Computed values

HSE06 predicts that an O vacancy near the interface of SiO2 on Si3N4 (5.1 Å into the amorphous SiO2 from interface 1, at a site bonded to 2 Si) (remark: one site in one model; includes a wider rearrangement of the stack; not converged with the cell's size; this method missed its lab check) has a (+2/0) charge transition level above the VBM of amorphous Si3N4 of 1.01 eV, an E_C − E_t (+2/0, a-Si3N4) of 3.44 eV, a (+2/0) charge transition level above the VBM of amorphous SiO2 of 3.40 eV and an E_C − E_t (+2/0, a-SiO2) of 4.07 eV.